CuAuGaBO4 (No. 82) was studied in r2SCAN (remark: without LO-TO splitting), where its top optical phonon equals 853 cm⁻¹.